Computed values

With r²SCAN, we obtain for an isolated sheet of tin dioxide an ionization energy of 8.73 eV. With GGA-PBEsol, we obtain for an isolated sheet of As5P (+1.5% in-plane biaxial strain) (remark: doubtful: the k-points may have missed a band edge, or a crossing of bands) an ionization energy of 4.23 eV. Calculations on an isolated sheet of GaB3N2P2 with vdW-DF3-opt2 (remark: doubtful) yield an ionization energy of 5.38 eV. Calculations on an isolated sheet of WMoO6 (tungsten molybdenum oxide) (+1.6% in-plane biaxial strain) with GGA-PBEsol (remark: doubtful) yield an ionization energy of 8.28 eV. Calculations on a sheet of Ga4TeSeS2 (-0.75% uniaxial strain along a shortest lattice vector) with HSE06+D3(BJ) (remark: doubtful) yield an ionization energy of 5.92 eV. Calculations on an isolated sheet of SnInBiTe4 (tin indium bismuth telluride) (+2% uniaxial strain along the shortest lattice vector) with AM05 (remark: doubtful) yield an ionization energy of 5.07 eV. Calculations on an isolated sheet of WMoS3Se (in-plane uniaxial ε = +2%, ⊥ shortest lattice translation) with optB86b-vdW (remark: doubtful) yield an ionization energy of 6.03 eV. Calculations on an isolated sheet of tin disulfide (+2.4% in-plane biaxial strain) with r²SCAN yield an ionization energy of 7.28 eV. With GGA-PBEsol, we obtain for an isolated sheet of Ge3S4Se2 an ionization energy of 5.70 eV. With r²SCAN, we obtain for an isolated sheet of Sb4SSeTe4 (+2% uniaxial strain along the shortest lattice vector) (remark: doubtful) an ionization energy of 5.12 eV. With LDA, we obtain for a sheet of ZrS2 an ionization energy of 6.49 eV. With GGA-PBEsol, we obtain for an isolated sheet of GeBiSbTe4 (remark: doubtful) an ionization energy of 5.12 eV. With HSE06, we obtain for an isolated sheet of Pb4Se3Te (remark: doubtful) an ionization energy of 4.58 eV. Calculations on an isolated sheet of Sn2SSe with r²SCAN (remark: doubtful: it relaxed to a cell whose proportions differ from the given one's by over 8%) yield an ionization energy of 4.85 eV. Calculations on an isolated sheet of ScGeBiTe4 with r²SCAN (remark: doubtful) yield an ionization energy of 6.02 eV. Calculations on an isolated sheet of zinc chloride with GGA-PBEsol yield an ionization energy of 7.72 eV. Calculations on an isolated sheet of GeBiSbSe4 with r²SCAN (remark: doubtful) yield an ionization energy of 5.84 eV. With N12-SX, we obtain for an isolated sheet of In2Si2P3Br3 (fixed Al2Si2P3Br3 cell) (remark: doubtful) an ionization energy of 5.84 eV. With r²SCAN, we obtain for an isolated sheet of ScSbSe3 (-0.8% in-plane biaxial strain) (remark: doubtful) an ionization energy of 6.52 eV. With TPSS, we obtain for an isolated sheet of Ge2Bi2Se5 an ionization energy of 5.61 eV. Calculations on a sheet of ScAlCl6 with SCAN yield an ionization energy of 8.43 eV. Calculations on a sheet of InSiTe3 with HSE06 yield an ionization energy of 5.71 eV. Calculations on an isolated sheet of Hf4ZrSe10 (hafnium zirconium selenide) (+1.5% in-plane biaxial strain) with HISS+SOC yield an ionization energy of 6.47 eV. With HSE06, we obtain for an isolated sheet of HfSn3Se8 (hafnium tin selenide) an ionization energy of 6.30 eV.